formula & symmetry & case & functional & remark & result \\
\hline
Ta$_{2}$CN & P-6m2, No. 187 & (11-20) slab, t$_{film}$ = 7.4 Å & GGA-PBEsol & - & work function 4.42 eV \\
ordered Sc$_{0.5}$Al$_{0.5}$N & P4/nmm, No. 129 & (100) slab, t$_{film}$ = 12.3 Å & HSEsol & - & computed smallest direct gap 1.765 eV \\
auricupride (Cu$_{3}$Au) & - & scandium atom occupying a gold lattice site, sublattice concentration 1/8 & r²SCAN & - & lattice constant a 3.743 Å; mean distance from the doped site to its 12 nearest neighbours 2.660 Å; change in volume per atom 0.822 % \\
InPd$_{6}$Hf & P4/mmm, No. 123 & neutral indium antisite on the palladium site (next to 4 In and 8 Pd), 32-atom supercell & GGA-PBEsol & - & density of states within about 0.4 eV of the Fermi level 0.204 states/eV per atom \\
Rb$_{2}$TeBr$_{4}$I$_{2}$ & I4/m, No. 87 & (101) slab, t$_{film}$ = 12.7 Å & GW (G0W0 from PBEsol) & - & computed smallest direct gap 3.848 eV \\
InAgPtSc & F-43m, No. 216 & - & PET-MAD-S 1.6 (machine-learned potential) & - & lowest optical phonon at the zone centre (negative if imaginary) 81.31 cm⁻¹ \\
TiWO$_{4}$ & I-4m2, No. 119 & fluorine atom occupying an oxygen lattice site (next to 2 Ti and 1 W), 25% F doping & r²SCAN+SOC & - & density of states within about 0.4 eV of the Fermi level 0.302 states/eV per atom \\
CdGeN$_{2}$ & I-42d, No. 122 & (110) slab, t$_{film}$ = 8.6 Å & HSE & - & mean distance to the nearest neighbour 1.909 Å; distance between the film's outermost nuclei 7.589 Å; shortest distance between two atoms 1.745 Å \\
SnPt3S2Se6 & - & sheet & r²SCAN & doubtful & electron affinity 4.72 eV \\
PtMo$_{12}$Si$_{3}$ & Pmmm, No. 47 & neutral molybdenum monovacancy (site 5 of 5), pure-element reservoirs, 32-atom supercell & PET-OMAD-S (machine-learned potential) & - & formation energy 2.74 eV \\
SrPd2InSn & P4/nmm & (100) surface, 4.7 Å film & HSE & - & work function 3.10 eV \\
Al$_{2}$NiCo$_{5}$ & Amm2, No. 38 & - & GGA-PBEsol & - & volume 10.9 Å³ per atom \\